Simulation summary

SevenNet-l3i5 (machine-learned potential) predicts that hexagonal BaCo<sub>2</sub>Ge (space group P6<sub>3</sub>/mmc) has a volume of 21 Å³ per atom. r²SCAN gives lanthanum aluminate (LaAlO3) (space group R-3c) (at the lattice parameters of LaCrO3) a mean distance to the nearest neighbour of 2.072 Å and a mean distance from the Al site to its 6 nearest neighbours of 1.958 Å. OFR2 gives Sc2Ti2O7 (space group Fd-3m) (at 4 GPa) a volume of 10 Å³ per atom. rev-vdW-DF2 predicts that monoclinic La<sub>3</sub>Cu<sub>2</sub>Zn<sub>4</sub> (space group C2/m) (remark: doubtful: it includes the strain energy of another functional's geometry) has an energy of formation of -0.3 eV per atom. r²SCAN+rVV10 gives Ge2PbCl7F (space group Cm) a mean electron mass of 1.13 electron masses. GGA-PBEsol predicts that NaCu7O4 (space group C2/m) has a volume of 13 Å³ per atom. r²SCAN predicts that CsCoCl3 (space group P63/mmc) (+0.75% biaxial strain in the (0001) plane) has a strain normal to the (0001) plane of -0.184 %. GGA-PBEsol gives rhombohedral In<sub>4</sub>Ga<sub>3</sub>P<sub>6</sub>Sb (space group R3m) an elastic constant C44 of 31.37 GPa, a Poisson's ratio (Hill average) of 0.281, a Vickers hardness (empirical estimate) of 5.201 GPa, a longitudinal speed of sound in a polycrystal of 4.871 km/s, a transverse speed of sound in a polycrystal of 2.689 km/s and an elastic Debye temperature of 308.0 K. HSE06+D3 gives trigonal Hf<sub>4</sub>SnS<sub>9</sub>Se (space group P3m1) (6 GPa) a calculated band gap of 1.0 eV. HSE predicts that LaY2O4I (space group P4/mmm) has a calculated smallest direct gap of 3.287 eV. sX-LDA predicts that cubic KRbU<sub>2</sub>O<sub>6</sub> (space group Fm-3m) has a largest spin moment on one atom of 1.300 μB. MACE-MPA-0+D3(BJ) (machine-learned potential) predicts that baddeleyite (ZrO<sub>2</sub>) (-4.5% [001] uniaxial strain) has an energy relative to the unstrained cell of 11.86 meV/atom and a uniaxial stress, positive in tension of -6.813 GPa.